r²SCAN predicts that Ca on Hf's site next to Lu on Hf's site in monoclinic HfO2 (space group P21/c) has a lowest calculated energy vs. the NN pair (charge -3, separation 4.54 Å) of -0.12 eV. r²SCAN gives a magnesium–gallium defect pair (Mg_Zr–Ga_Zr) in m-zirconia a lowest calculated energy vs. the NN pair (charge -3, separation 4.56 Å) of 0.04 eV. r²SCAN predicts that a scandium–lithium defect pair (Sc_Ga–Li_Ga) in wurtzite gallium nitride (space group P6₃mc, No. 186) has a lowest calculated energy vs. the NN pair (charge -2, separation 4.5 Å) of 0.05 eV. r²SCAN gives a vacancy–germanium defect pair (V_C–Ge_Si) in 4H-silicon carbide a lowest calculated energy vs. the NN pair (charge 0, separation 3.61 Å) of 0.57 eV.